{"compound": "baddeleyite (ZrO2)", "system": "Nb_{Zr}-V_{O} associate, 0 charge state, spin-1/2, at the O site with 4 Zr neighbors at an average distance of 2.21 Å, near-C1 symmetry", "method": "PBEsol on HSE06 geometries", "net spin on all the Nb atoms [electrons]": 0.63, "net spin on all the O atoms [electrons]": 0.23, "net spin on all the Zr atoms [electrons]": 0.14}